[r2SCAN+rVV10] NaCaCu2O4 (Amm2, no. 38): magnetic moment = 0.00 Bohr magnetons per atom
[Boltzmann equation in PET-MAD (on a structure that the potential relaxed and DFT didn't)] Na2CN2 (C2/m), temperature: 300: MLIP-BTE mean free path Λ_50 at 50% thermal conductivity accumulation at 300 K = 6.3 nm
[r²SCAN] LiMg2Al (Fm-3m, no. 225): formation energy per atom = -0.07 eV/atom
[a switching path (energies and Berry phases in r2SCAN+rVV10)] Na2LiAgTe2 (Pmc21): intrinsic coercive electric field E_c = 6.9 MV/cm
[HSE06+D3] ZrBr2Cl2 (P2/c, no. 13): theoretical direct band gap = 4.11 eV, density = 3.63 g/cm³, energy relative to competing phases = 1 meV atom⁻¹
[r²SCAN] CaCoSi2 (Cmcm, no. 63): magnetic moment = 0.00 Bohr magnetons per atom
[r2SCAN+rVV10] Na3(BF4)F2 (P2_1/m, no. 11): static dielectric constant = 5.5
[r2SCAN, of the electrons alone] Tl3CuI4 (I-43m, no. 217): birefringence = 0.000, index of refraction = 2.505
[TASK] Ag2GeWO6 (R3, no. 146): theoretical offset of the lowest direct gap above the band gap from the TASK meta-GGA = 0.20 eV
[r²SCAN] Li2Tm3PS4 (P3m1): largest eigenvalue of κ_lat (r2SCAN, phonon BTE, T = 300 K) = 4.72 W/m·K, phonon mean-free-path at a normalised accumulated thermal conductivity of 0.5 at 300 K (Peierls–Boltzmann equation, r²SCAN) = 18.4 nm, directionally averaged lattice thermal conductivity κ_l at 300 K for a monoisotopic composition (Peierls–Boltzmann equation, r2SCAN) = 3.40 W/m·K, four-phonon contribution to the total scattering rate of heat-carrying phonons at 300 K (BTE, r2SCAN) = 12 %
[r2SCAN, of the electrons alone, at long wavelengths] Na2LiPS4 (I-42m): birefringence = 0.046, index of refraction = 2.055
[r2SCAN+rVV10, averaged at 300 K] CrSeCl (Pmma, no. 51): avg. m_h* = 0.26 mₑ
[r2SCAN+rVV10] POF3 (P-3m1): density = 2.48 g/cm³, energy relative to competing phases = -19 meV atom⁻¹, cohesion energy = 4.48 eV/atom [observed: POF3 (phase not stated): density 1.7 g/cm³ (at the melting point)]
[r²SCAN] CsBaLaF6 (I4mm, no. 107): magnetic moment = 0.00 Bohr magnetons per atom
[r2SCAN+rVV10] SiB4S4 (I-4, no. 82): formation energy per atom = -0.33 eV/atom
[HSE] Mg7H12F2 (P2/m, no. 10) (remark: without LO-TO splitting): highest optical phonon frequency at Γ = 1506 cm-1
[linear response in PBEsol] Ba5Tl2In3Pb (P-6m2, no. 187): total EPC strength = 0.49
[a learned potential, harmonic, on a structure that the potential relaxed and DFT didn't] MgAl (Pm-3m): lowest Γ-point optical phonon frequency from a machine-learned potential (negative if imaginary) = 263 cm-1, highest zone-centre mode wavenumber from an ML force field neglecting LO/TO splitting = 263 cm-1, lowest vibrational wavenumber among modes that double the unit cell (machine-learned force field, negative when imaginary) = -84 cm-1, largest imaginary phonon frequency from a machine-learning potential (given as negative, 0 if none) = -84 cm-1, highest phonon wavenumber calculated with a machine-learning force field = 291 cm-1
[HSE] chalcopyrite BeSiAs2 (I-42d): magnetic moment = 0.00 Bohr magnetons per atom
[r²SCAN] Heusler Pd2MnIn: average volume per atom = 16.2 Å^3/atom
[GGA-PBEsol] PbHgO3 (R-3c): average volume per atom = 14.1 Å^3/atom
[r²SCAN] Mg3B4 (Immm, no. 71): Allen–Dynes logarithmic average frequency = 51.6 meV, electron–phonon coupling constant times mean square phonon energy in r2SCAN = 1085 meV²
[r²SCAN] Hf2Nb4Pt (I4/mmm, no. 139): magnetic moment = 0.00 Bohr magnetons per atom
[anisotropic Eliashberg theory in PBEsol] RaAcPtAu3 (P3m1, no. 156): T_c (aniso. Eliashberg) = 0.2 K
[r2SCAN+rVV10] K2ZnSn (Cmcm, no. 63): theoretical E_g = 0.39 eV
[phonons alone in PBEsol, at 300 K] TiVGaC (P-6m2, no. 187): electron mean free path at 300 K = 6.4 nm
[r2SCAN+rVV10] ZrSCl (Pmmn, no. 59): formation energy per atom = -2.00 eV/atom
[r²SCAN] MoReSi4 (P4/mmm): ω_max(Γ) without LO-TO splitting = 433 cm-1, minimum optical vibrational frequency = 143 cm-1, RMS phonon frequency = 276 cm-1
[r2SCAN+rVV10, for the best-conducting or the mean polarisation] TaSeS (P3m1): threshold energy for interband transitions to give ε″ = 1 (most conductive or averaged polarisation) = 0.51 eV, lowest plasmon energy for the electric field along the most conductive direction or averaged over directions = 21.41 eV
[r2SCAN+rVV10] BaMg2P2 (P-3m1): average volume per atom = 24.9 Å^3/atom
[r²SCAN] Sn12As2P7 (P-3m1, no. 164): average volume per atom = 23.8 Å^3/atom
[G0W0 from r2SCAN (with r2SCAN's spin-orbit coupling added)] KIBr2Cl2 (Fmmm, no. 69): theoretical lowest direct energy gap at the G0W0 level including spin–orbit interaction = 3.16 eV, theoretical minimum direct gap minus fundamental gap from G0W0 with spin-orbit coupling = 0.05 eV